Compound; Symmetry; System; Functional; Electronic DOS in a window of about ±0.4 eV centered on the Fermi energy [states/eV per atom]
AsHf₆N₁₁Sc₉; Cm; -; r2SCAN+SOC; 0.325
BiO₆Sr₃; R-3; Sb replacing Bi, 1 of 4 replaced; LDA; 0.983